Compound  Symmetry  Case  Functional  Remark  Result
BaLaPd₂Ga₂  P3̄m1, No. 164  (112̄0) facet, d_slab = 4.5 Å  DFT (PBEsol)  -  work function 3.2 eV
brownmillerite dicalcium aluminate  -  Se on the Al site (4-fold site), 1-in-8 replacement  DFT (PBEsol)  -  computed energy gap between occupied and unoccupied states 0.578 eV
WNi₇  P6̄m2, No. 187  Pd on the Ni site (site 3 of 3), 1-in-21 replacement  r2SCAN meta-GGA  -  DOS near EF (about ±0.4 eV) 1.214 states/eV per atom
YAgS₂  P4̄2₁m, No. 113  -  BEEF-vdW  -  formation energy -1.4 eV atom⁻¹
CrPd3Au  C2/c  -  MACE-MPA-0 (machine-learned potential)  not the ground state  isotropic shear modulus μ (Hill approximation) 49.75 GPa; Hill Young's modulus EH 133.9 GPa; ν (Hill average) 0.346; aggregate compressional wave velocity VP 4.202 km/s; shear sound speed (polycrystalline) 2.038 km/s; ΘD (elastic) 272.0 K
La₂CrNiO₆  R3̄, No. 148  -  r2SCAN meta-GGA  -  formation energy -2.9 eV atom⁻¹
IrSnS₄  C2/m, No. 12  -  rVV10  without LO-TO splitting  highest Γ-point phonon frequency 329 cm⁻¹
Tl₂MnCl₂Br₄  I4/mmm, No. 139  neutral Cl-on-Mn antisite defect, pure-element reservoirs, 36-atom supercell  r2SCAN+rVV10  doubtful: the cell's symmetry or starting geometry may have kept it from a lower structure  formation energy 7.0 eV
Al₆As₅N  P31m, No. 157  -  PBE0  -  computed electronic band gap 2.2 eV
YTi₂Co₃  P4/mmm, No. 123  (110) facet, d_slab = 4.2 Å  vdW-DF-C09  -  DOS near EF (about ±0.2 eV) 0.997 states/eV per atom
TiTaNb₆  Amm2, No. 38  neutral interstitial H atom, 32-atom supercell  OFR2  -  DOS near EF (about ±0.4 eV) 1.370 states/eV per atom
PdNiAu₂Sn₆  P2₁/c, No. 14  (010) facet, d_slab = 9.6 Å  DFT (PBEsol)  -  DOS near EF (about ±0.2 eV) 0.491 states/eV per atom
Rh₃CuAl₂  P4/mmm, No. 123  Si on the Al site, 1-in-8 replacement  DFT (PBEsol)  -  DOS near EF (about ±0.4 eV) 0.520 states/eV per atom
Pd₈AuIn₂  C2/m, No. 12  (110) facet, d_slab = 7.7 Å  vdW-DF-cx  doubtful: it includes the strain energy of another functional's geometry  surface energy 1.9 J/m^2
LaPdP  P6₃/mmc, No. 194  (112̄0) facet, d_slab = 4.2 Å  SG4  -  E_vac − E_CBM 3.0 eV
RuRh₂  I4/mmm, No. 139  (001) facet, d_slab = 5.7 Å  DFT (PBEsol)  -  computed electronic band gap 0.0 eV